First-principles data

When Al(N(CH3)2)2(CH3O) adsorbed on Al-terminated D023-ZrAl3(110) is calculated with detailed balance with unit sticking on optB88-vdW//rev-vdW-DF2 (remark: the same calculation in rev-vdW-DF2 missed its lab check on binding energies), the log10 of the desorption rate constant in s⁻¹ at 200 °C is -14.6, the log10 of the desorption rate constant in s⁻¹ at 300 °C is -8.4 and the log10 of the desorption rate constant in s⁻¹ at 400 °C is -4.0.
We ran detailed balance with unit sticking on rev-vdW-DF2 on Al(C2H5)2Cl/Ni2Al3(10-11) (Al-terminated) (remark: this method missed its lab check on binding energies) and found that its log10 of the desorption rate constant in s⁻¹ at 200 °C is -1.9, its log10 of the desorption rate constant in s⁻¹ at 300 °C is 1.4 and its log10 of the desorption rate constant in s⁻¹ at 400 °C is 3.7.
When SiBr3I adsorbed on Si/Ti-terminated C54-TiSi2(131) (axes a < b < c) is calculated with detailed balance with unit sticking on optB88-vdW//rev-vdW-DF2 (remark: the same calculation in rev-vdW-DF2 missed its lab check on binding energies; an adsorbate has partly split; some starts fell apart, so it may be short-lived), the log10 of the desorption rate constant in s⁻¹ at 200 °C is -10.1, the log10 of the desorption rate constant in s⁻¹ at 300 °C is -5.5 and the log10 of the desorption rate constant in s⁻¹ at 400 °C is -2.3.
When the HN(CH3)2 adsorbate on Pt(111) is calculated with detailed balance with unit sticking on rev-vdW-DF2 (remark: this method missed its lab check on binding energies), the log10 of the desorption rate constant in s⁻¹ at 200 °C is 2.1, the log10 of the desorption rate constant in s⁻¹ at 300 °C is 4.7 and the log10 of the desorption rate constant in s⁻¹ at 400 °C is 6.5.
When Ti(N(CH3)2)2Cl2* on Si/Ti-terminated Ti5Si3(0001) is calculated with detailed balance with unit sticking on rev-vdW-DF2 (remark: this method missed its lab check on binding energies), the log10 of the desorption rate constant in s⁻¹ at 200 °C is -14.3, the log10 of the desorption rate constant in s⁻¹ at 300 °C is -8.2 and the log10 of the desorption rate constant in s⁻¹ at 400 °C is -3.9.
When surface-bound Al(CH3CH(CH2)CH3)3 on NiAl(100) with aluminum termination is calculated with detailed balance with unit sticking on optB88-vdW//rev-vdW-DF2 (remark: the same calculation in rev-vdW-DF2 missed its lab check on binding energies; some starts fell apart, so it may be short-lived), the log10 of the desorption rate constant in s⁻¹ at 200 °C is -1.4, the log10 of the desorption rate constant in s⁻¹ at 300 °C is 2.2 and the log10 of the desorption rate constant in s⁻¹ at 400 °C is 4.6.
When AlH2(Me-amd) adsorbed on Al/Ru-terminated RuAl(110) (Me-amd: N,N'-dimethylacetamidinate) is calculated with detailed balance with unit sticking on r2SCAN+rVV10//rev-vdW-DF2 (remark: the same calculation in rev-vdW-DF2 missed its lab check on binding energies; the slab's lower magnetic state isn't used), the log10 of the desorption rate constant in s⁻¹ at 200 °C is -29.2, the log10 of the desorption rate constant in s⁻¹ at 300 °C is -21.1 and the log10 of the desorption rate constant in s⁻¹ at 400 °C is -15.5.
We ran detailed balance with unit sticking on optB88-vdW//rev-vdW-DF2 on Ru(dmbd)(CO)3 adsorbed on Ru(10-15) (dmbd: 2,3-dimethylbutadiene) (remark: the same calculation in rev-vdW-DF2 missed its lab check on binding energies) and found that its log10 of the desorption rate constant in s⁻¹ at 200 °C is -30.2, its log10 of the desorption rate constant in s⁻¹ at 300 °C is -21.5 and its log10 of the desorption rate constant in s⁻¹ at 400 °C is -15.4.
We ran detailed balance with unit sticking on RPBE//rev-vdW-DF2 on Al(CH3)ClI adsorbed on Al/Cu-terminated θ-CuAl2(101) (remark: the same calculation in rev-vdW-DF2 missed its lab check on binding energies) and found that its log10 of the desorption rate constant in s⁻¹ at 200 °C is 10.7, its log10 of the desorption rate constant in s⁻¹ at 300 °C is 11.8 and its log10 of the desorption rate constant in s⁻¹ at 400 °C is 12.5.